DFT results

At the DFT (PBEsol) level, CdMg₂Bi₂ [P3̄m1] shows a lowest ω_opt(Γ) (< 0 if imaginary) of 47.80 1/cm.
According to PBE+D3(BJ), ordered W₀.₅Mo₀.₅S₁.₂₅Se₀.₇₅ [P3m1] has a unit-cell parameter a of 3.197 Å, a c-axis lattice parameter of 24.67 Å, a density of 7.275 g cm⁻³ and an avg. NN distance rNN of 2.447 Å.
At the PET-OMat-S (machine-learned potential) level, AgCu2Sn [F-43m] (remark: without LO-TO splitting) shows a highest-frequency Γ mode without LO–TO splitting of 154 1/cm.
At the DFT (PBEsol) level, Cd₂BeSe₃ [P3m1] (remark: without LO-TO splitting) shows a highest-frequency Γ mode without LO–TO splitting of 519 1/cm.